DFT results

compound & system & method & remark & result \\
\hline
freestanding (101)-oriented ZrO2 thin film 8 cation layers thick, cut from the ferroelectric orthorhombic Pca2_1 phase & polar along c, peroxide formed by adding 1 O to each face of the 37 Å² cell & HSE06 on r2SCAN+rVV10 geometries & not checked against measurements; includes the effect of the field from its faces' net charge; the bare film is only metastable; it may have no barrier to the lower form; only metastable & energy change from the bare film (per O added as a peroxide, taking up O2, negative if favorable) 0.077 eV \\
a free-standing (110) film of 6 cation layers cut from tetragonal (P42/nmc) Hf0.5Zr0.5O2 & indexed on a 3.6 × 3.6 × 5.2 Å cell, Hf and Zr in alternate planes, with 1 × (3 O replaced by 2 N) on each face per 26 Å² cell & r2SCAN+rVV10 & not checked against measurements; the bare film is only metastable; it may have no barrier to the lower form; only metastable & energy change from the bare film (per 3 O replaced by 2 N, taking up NH3 and giving off H2O, negative if favorable) 5.243 eV; change in ionisation energy from the bare film (from the bulk band edge, mean of both faces) -0.60 eV \\
vacuum-separated HfO2 (110) slab containing 6 cation planes and constructed from the tetragonal structure (space group P42/nmc) & planes indexed using lattice constants 3.6, 3.6, 5.2 Å, after adsorption of 2 NH3 on each face of the 26 Å² cell & HSE06 on r2SCAN+rVV10 geometries & not checked against measurements; it may have no barrier to the lower form; the bare film was held to its symmetry; only metastable & energy change from the bare film (per NH3 taken up, negative if favorable) -0.650 eV \\